[r2SCAN + defect scattering theory] cubic Al3Zr (zirconium trialuminide) in Pm-3m (remark: not checked against measurements; this defect holds the excess only above a site fraction of about 4e-04 at 400 °C): residual resistivity per at.% of excess Zr (dilute limit, with Zr on Al's site as the compensating defect) = 18.4 μΩ cm
[PBEsol + defect scattering theory] cubic AlZr3 in Pm-3m (remark: not checked against measurements): residual resistivity per at.% of excess Zr (dilute limit, with Zr on Al's site as the compensating defect) = 13.6 μΩ cm, residual resistivity per at.% of excess Al (dilute limit, with Al on Zr's site as the compensating defect) = 31.5 μΩ cm
[RPBE + defect scattering theory] orthorhombic AlZr in Cmcm (remark: not checked against measurements): residual resistivity per at.% of excess Zr (dilute limit, with Zr on Al's site as the compensating defect) = 40.0 μΩ cm, residual resistivity per at.% of excess Al (dilute limit, with Al on Zr's site as the compensating defect) = 38.0 μΩ cm
[RPBE + defect scattering theory] Zr2Si in I4/mcm (remark: not checked against measurements; this defect holds the excess only below a site fraction of about 1e-04 at 400 °C): residual resistivity per at.% of excess Zr (dilute limit, with Si vacancy as the compensating defect) = 20.2 μΩ cm